{"formula": "β-trisilicon tetranitride", "case": "carbon on the nitrogen site (C_{N}), 2c (on the threefold axis) N site, charge -1, no free-carrier scattering, 1e20 defects/cm³, averaged over directions", "xc": "r²SCAN + T-matrix and Boltzmann transport", "remark": "this method missed its lab check on dopants that give free carriers; the defect's scattering is probably a little low; the change in the bonds probably reaches beyond the atoms calculated; this method makes the pure crystal's conductivity far too high", "defect-induced thermal resistivity at room temperature [m K/kW]": 0.66}